Computed values

1. Nb4Mo2Si3Ge (Imma): DFT (PBEsol) ΔE_f -0.55 eV atom⁻¹